At the r2SCAN+rVV10 level, InAlB2N4 [P3m1, trigonal] (keeping the GaAlB2N4 lattice) shows a computed band gap of 0.32 eV. According to DFT-r2SCAN, MoRh3 [Pm-3m, cubic] (keeping the NbRh3 lattice) has a D(E) averaged from about 0.2 eV below to about 0.2 eV above EF of 0.925 states/eV per atom, a mean Fermi speed of 3.842 10⁵ m/s, a GH of 145.2 GPa, an isotropic Young's modulus in the Voigt–Reuss–Hill (VRH) scheme of 366.0 GPa, a c11 of 408.1 GPa and a c12 of 178.2 GPa. According to LAK, TaMoS2Te2 [P3m1] has a D(E) averaged from about 0.2 eV below to about 0.2 eV above EF of 0.521 states/eV per atom. At the DFT-PBEsol level, Ca5OS4 [I4/mmm, tetragonal] shows a ΔEf of -2.27 eV/atom.